Computed values

At the r²SCAN level, a (10$\bar{1}$) slab of Sc$_{4}$Pd$_{2}$In$_{5}$ (space group P2/m) shows a work function φ of 4.48 eV.
According to r²SCAN, ZrPdGe (space group Pnma) has a net magnetic moment μ of 0.00 μB/atom.